[r²SCAN] amorphous InGaZnO4, O atom (bonded to 2 Ga and 2 Zn; 2.44 Å from the defect) at interstitial H (charge -1; as H on metal; nearest metals Zn at 1.7 Å, Ga at 1.8 Å, Zn at 2.7 Å, Ga at 2.9 Å and Zn at 3.0 Å) (remark: not checked against measurements; a learned potential made the glass; usually not the lowest form at this charge; without the cell's charged background, about 0.2 eV higher per unit of positive charge; with the core hole its sign may differ): initial-state O 1s binding energy relative to the average for oxygen in the defect-free film = 0.06 eV, O 1s BE shift (initial state only, same atom, defective minus pristine) = 0.05 eV
[r²SCAN] monoclinic HfO2 (P21/c), W on Hf's site next to a vacancy of Hf, in its lowest form at each charge (remark: not checked against measurements): relaxation volume for q = -3, E_F at the VBM = 3.4 Å^3, relaxation volume for q = -3, E_F at the CBM = 0.8 Å^3
[r2SCAN+rVV10] single gallium adatom on a bare GaN(10-10) surface (remark: this method missed its lab check on metal adatoms): E_ads (vs. isolated atom, negative = bound) = -2.514 eV
[HSE] BaPd2As2 (I4/mmm, No. 139), crystal structure from r2SCAN: ballistic-limit conductance per cross-sectional area, current crossing the (001) plane = 0.219 ×10¹⁵ S/m², ballistic-limit conductance per cross-sectional area, current crossing the (100) plane = 0.448 ×10¹⁵ S/m², ballistic-limit conductance per cross-sectional area, current crossing the (110) plane = 0.479 ×10¹⁵ S/m², ballistic-limit conductance per cross-sectional area, current crossing the (101) plane = 0.448 ×10¹⁵ S/m², ballistic-limit conductance per cross-sectional area, current crossing the (111) plane = 0.479 ×10¹⁵ S/m²
[harmonic transition-state theory on rev-vdW-DF2] surface reaction CNH2(ads) → NH2(ads) + C(ads) on Si-terminated C49-TiSi2(021) (indexed with a < c < b) (remark: this method missed its lab check on barriers): lg(k_fwd/s⁻¹) at 200 °C = 8.6, lg(k_fwd/s⁻¹) at 300 °C = 9.5, lg(k_fwd/s⁻¹) at 400 °C = 10.1, base-10 logarithm of the per-site reverse rate constant in s⁻¹ at 300 °C and unit coverages = -4.6
[PBEsol + Landauer transport] interstitial C at the asymmetric 33.6° grain boundary (-2 -13 5)/(-3 -3 2) (Σ33) in bcc Mo, site ranked 16 of 76 from the most stable by a learned potential, 0.72 solute atoms per nm² (remark: the same calculation in r2SCAN missed its lab check on pure metals' clean boundaries): ΔRA relative to the clean boundary = 0.056 fΩ m², RA product = 0.869 fΩ m², mean electron reflectivity seen from the (-2 -13 5) grain = 52.6 %, mean electron reflectivity seen from the (-3 -3 2) grain = 51.8 %, Landauer–Büttiker conductance per unit area = 0.6001 ×10¹⁵ S/m²
[HSE] alpha-quartz SiO2 (P3221), Pt on Si's site, charge +1, spin 1/2, about C2 symmetry, nucleus: Si with 4 O at 1.59 to 1.68 Å, 3.13 Å from the atom with the most spin, mean of 2 alike (remark: the ground state is unsure; the isotropic part lacks core polarization): ²⁹Si HFC A_xx (principal value of smallest magnitude) = 1.60 MHz, median-magnitude eigenvalue of A(²⁹Si) = 2.20 MHz, largest-magnitude principal value of the ²⁹Si hyperfine tensor = 2.49 MHz
[HSE06 ΔSCF] Al2O3 on gallium-terminated (001) GaAs, O atom (bonded to 3 Al at 1.81 to 1.90 Å; 5.2 Å into the amorphous Al2O3 from the interface) in a stack (remark: atoms' shifts narrowly missed their lab check; one small model of the interface): O 1s chemical shift from the average binding energy in the bulk-like region of the amorphous Al2O3 = -0.52 eV
[r²SCAN] Si3Ge (P-4m2) with Te on 2.08% of the Si sites (7.5×10²⁰ cm⁻³), ordered alloy, periodic array of neutral dopants, site beside 2 Si and 2 Ge, at the undoped r2SCAN lattice, site symmetry mm2, no spin-orbit coupling (remark: the same calculation in HSE06 missed its lab check; another form is close in energy, and other methods may prefer it): computed Δ(E_C − E_V) of the pristine host with the same density n of jellium-compensated electrons = -0.006 eV
[r2SCAN+rVV10] bare Ru(0001) slab, reaction [C4H7O]* + Ru(PhEt)(Et-chd) → [C4H7O]Ru(PhEt)* + Et-chd (Ru(PhEt)(Et-chd) = (1-ethyl-1,4-cyclohexadiene)(ethylbenzene)ruthenium) at a full inhibitor layer of butanal (bound by butanal → C4H7O* + ½ H2; 3.8 per nm²), surface cell area 1.57 nm² (remark: not checked against measurements; from a constrained structure, not a true saddle): transition-state level, with the zero of energy at the separated reactants = 1.32 eV, E_TS − E_IS, with the adsorbed state as initial state (IS) = 2.23 eV
[RPBE//r2SCAN+rVV10] LiF(100), reaction Li* + F* + H(Me2amd)(g) → Li vacancy + Li(Me2amd)(g) + HF(g) (Me2amd = N,N'-dimethylacetamidinate) at a top Li atom (originally bonded to 5 F), 1.18 nm² supercell (remark: r2SCAN+rVV10 missed its lab check on which materials etch): overall ΔE per removed atom = 3.72 eV
[r²SCAN] β-trisilicon tetranitride (P63/m, No. 176), Pt_i, spin magnetic moments of 0 and 1 μB in charge states 0 and -1, respectively (remark: one charge is never the lowest (negative U)): generalized coordinate change ΔQ, charge states 0/-1 = 1.75 amu^½ Å, largest single-atom relaxation between charge states 0 and -1 = 0.18 Å